Compound  Symmetry  Method  Remark  B<sub>0</sub> [GPa]
tetragonal Zn<sub>4</sub>CoHf<sub>5</sub>  P4/mmm, #123  PBEsol  -  136
orthorhombic PdCaGe<sub>2</sub>  Cmcm, #63  PET-MAD-S 1.6 (machine-learned potential)  -  75
Ag₂SeSiSrTe₃  P1  PBEsol  -  35
FeRhCu2  I-4m2  MACE-MPA-0 (machine-learned potential)  -  171
orthorhombic Cu<sub>3</sub>Co<sub>3</sub>Pt<sub>2</sub>  C222, #21  r2SCAN  -  189
hexagonal GaScMg  P6<sub>3</sub>/mmc, #194  MACE-MPA-0 (machine-learned potential)  -  64
hexagonal Ca<sub>9</sub>Te<sub>2</sub>SeC<sub>9</sub>  P-62m, #189  MACE-MPA-0 (machine-learned potential)  -  65
orthorhombic In<sub>5</sub>Ag  Cmmm, #65  MACE-MPA-0 (machine-learned potential)  -  38
monoclinic Co<sub>3</sub>Fe<sub>5</sub>B<sub>8</sub>  Cm, #8  PET-OMat-S (machine-learned potential)  -  270
hexagonal NaRb<sub>2</sub>As  P6<sub>3</sub>/mmc, #194  MACE-MPA-0 (machine-learned potential)  -  11
Rb3LuF6  C2/m  PBEsol  -  30
orthorhombic WMnGa<sub>2</sub>O<sub>8</sub>  Cmmm, #65  MACE-MPA-0 (machine-learned potential)  -  164
triclinic Ba<sub>2</sub>SiGeTe<sub>6</sub>  P1, #1  PET-OMAD-S (machine-learned potential)  -  16
trigonal Ru<sub>2</sub>SrO<sub>6</sub>  P-31m, #162  PET-OMat-S (machine-learned potential)  -  91
rhombohedral Pt<sub>2</sub>V<sub>3</sub>Ti<sub>3</sub>  R32, #155  PBEsol  -  206
monoclinic MoTa<sub>3</sub>Hf<sub>4</sub>Ge<sub>4</sub>  Pm, #6  MACE-MPA-0 (machine-learned potential)  -  181
tetragonal NiRu<sub>2</sub>GeSi<sub>2</sub>  P4/mmm, #123  PBEsol  -  233
Cs2K2CdP2  R-3m  HSE06  -  15
V4Cr5  I4/mmm  PBEsol  -  242
tetragonal Cd<sub>4</sub>Rb<sub>2</sub>Cs<sub>2</sub>Sb<sub>3</sub>As  I4mm, #107  PBEsol  -  20
orthorhombic FeTi<sub>2</sub>Ta  Ama2, #40  EAM (force field)  doubtful: it relaxed to a cell whose proportions differ from the given one's by over 8%  145
monoclinic Zn<sub>2</sub>Ag<sub>3</sub>CuSi<sub>2</sub>S<sub>8</sub>  C2, #5  PBEsol  -  77
monoclinic Ga<sub>2</sub>IrSr<sub>2</sub>  C2/m, #12  PBEsol  -  48
monoclinic RuAsSe  P2<sub>1</sub>, #4  PET-OMat-S (machine-learned potential)  -  134